First-principles data

| formula | symmetry | theory | remark | result |
|---|---|---|---|---|
| GePSb | Pm, no. 6 | r²SCAN+rVV10 and r²SCAN | signs depend on the cell's orientation | piezoelectric matrix element e11 (stress-charge form) -0.43 C m⁻²; piezoelectric matrix element e12 (stress-charge form) -0.15 C m⁻²; piezoelectric matrix element e13 (stress-charge form) -0.03 C m⁻²; piezoelectric matrix element e15 (stress-charge form) -0.04 C m⁻²; piezoelectric matrix element e24 (stress-charge form) 0.06 C m⁻²; piezoelectric matrix element e26 (stress-charge form) -0.07 C m⁻² |
| C3H5N5O3Zn | Cc, no. 9 | r²SCAN+rVV10 and r²SCAN | signs depend on the cell's orientation | piezoelectric matrix element e11 (stress-charge form) -0.07 C m⁻²; piezoelectric matrix element e12 (stress-charge form) -0.07 C m⁻²; piezoelectric matrix element e13 (stress-charge form) 0.06 C m⁻²; piezoelectric matrix element e15 (stress-charge form) 0.04 C m⁻²; piezoelectric matrix element e24 (stress-charge form) -0.06 C m⁻²; piezoelectric matrix element e26 (stress-charge form) -0.12 C m⁻² |
| wülfingite (zinc(II) hydroxide) | - | r2SCAN | signs depend on the cell's orientation | piezoelectric matrix element e14 (stress-charge form) -0.27 C m⁻²; piezoelectric matrix element e25 (stress-charge form) -0.22 C m⁻²; piezoelectric matrix element e36 (stress-charge form) -0.16 C m⁻² |
| AgZn3InS5 | P1 | r2SCAN | signs depend on the cell's orientation | piezoelectric matrix element e11 (stress-charge form) 0.27 C m⁻²; piezoelectric matrix element e12 (stress-charge form) -0.19 C m⁻²; piezoelectric matrix element e13 (stress-charge form) -0.18 C m⁻²; piezoelectric matrix element e14 (stress-charge form) 0.00 C m⁻²; piezoelectric matrix element e15 (stress-charge form) 0.02 C m⁻²; piezoelectric matrix element e16 (stress-charge form) 0.00 C m⁻² |